First-principles data

WC run on (001)-oriented scheelite-type YAsO4 surface, 11.1 Å film finished: electron affinity = 3.47 eV
DFT (PBE) run on (100)-oriented FeCo2Ni2 surface (C2/m, no. 12), 14.2 Å film finished: magnetic moment = 1.47 μB/atom
DFT (PBEsol) run on anatase-type SnO2 (I41/amd), (001) surface, 15.6 Å film (remark: doubtful: it includes the strain energy of another functional's geometry) finished: surface energy = 1.69 J/m2
PW91 run on Si2N2O (Cmc21, no. 36), B_Si center, 1 in 12 (remark: doubtful: it includes the strain energy of another functional's geometry) finished: substitution energy = 2.46 eV
DFT (PBEsol) run on TlI, (110) surface slab, about 15 Å thick, with In for the outermost Tl finished: electron affinity = 4.13 eV
DFT (PBEsol) run on (10-10)-oriented Zr3C2N surface (P6322, no. 182), 14.6 Å film finished: density of states within about 0.2 eV of the Fermi level = 0.415 states/eV per atom
WC run on Mg4ZnO5 (C2/m, no. 12), Ag_Mg center (site 1 of 2), 1 in 12 finished: net spin moment of the cell = 1 μB, largest spin moment on one atom = 0.387 μB
PBE+D3(BJ) run on (11-20)-oriented MgZnSe2 surface (R3m, no. 160), 4.1 Å film finished: ionization potential = 6.10 eV
r2SCAN meta-GGA run on MgBe3O4 (Cm, no. 8) (remark: doubtful) finished: hole mass (harmonic mean over directions) = 1.660 m_e
SevenNet-0 (machine-learned potential) run on (10-10)-oriented wurtzite CdTe surface (P63mc, no. 186), 12.1 Å film finished: surface energy = 0.15 J/m2
r2SCAN meta-GGA run on (0001)-oriented Te surface (P3121, no. 152), 6.0 Å film finished: surface energy = 0.29 J/m2
DFT (PBE) run on HfZrO4 (Pmmn), (010) surface, 3.6 Å film finished: ionization potential = 6.21 eV
DFT (PBE) run on (100)-oriented IrCoNiSi6 surface (I4mm, no. 107), 3.9 Å film finished: surface energy = 1.36 J/m2
PBE+D3(BJ) run on Bi3AsSb4Se6Te6 (Pm, no. 6) finished: energy of mixing from Bi2Sb2Se3Te3 and As2Sb2Se3Te3 in the Cm structure = 10.05 meV/atom
r2SCAN meta-GGA run on NiHfO3 (R-3, no. 148) finished: shear modulus (Hill average) = 75.78 GPa, Young's modulus (Hill average) = 199.6 GPa, elastic constant C11 = 309.9 GPa, elastic constant C12 = 174.7 GPa, elastic constant C13 = 111.6 GPa, elastic constant C33 = 250.3 GPa
DFT (PBE) run on (11-20)-oriented In2AlAsSb2 surface (P3m1, no. 156), 9.0 Å film finished: mean distance to the nearest neighbour = 2.679 Å, distance between the film's outermost nuclei = 7.784 Å, shortest distance between two atoms = 2.494 Å
rev-vdW-DF2 run on (110)-oriented chalcopyrite LiInTe2 surface (I-42d, no. 122), 11.5 Å film finished: electron affinity = 4.19 eV
WC run on InGaAl2O6 (Cm, no. 8) finished: calculated widest gap near the Fermi level = 2.382 eV, calculated gap between filled and empty levels = 2.382 eV
HSE06@PBE run on MgO (Fm-3m), (001) surface, 10.4 Å film finished: electron affinity = 1.24 eV [lab value: MgO (Fm-3m): electron affinity = 1 eV]
r2SCAN meta-GGA run on (010)-oriented Mo2GeSi3 surface (Amm2, no. 38), 4.6 Å film (remark: doubtful: it includes the strain energy of another functional's geometry) finished: surface energy = 2.06 J/m2
r2SCAN+rVV10 run on LiBiCl2Br2 (Cmmm, no. 65), nanosheet, 1 layer finished: ionization potential = 6.94 eV
PBE0@PBE run on rhombohedral KNbO3 (R3m), Ta substituting for Nb, 1 in 7 finished: calculated widest gap near the Fermi level = 4.912 eV, calculated gap between filled and empty levels = 4.912 eV
r2SCAN meta-GGA run on (101)-oriented CuAl2-type Zr2Ni surface, 10.2 Å film finished: density of states within about 0.2 eV of the Fermi level = 1.077 states/eV per atom
DFT-LDA run on (010)-oriented TiSiN2O surface (Cc, no. 9), 8.7 Å film finished: ionization potential = 5.44 eV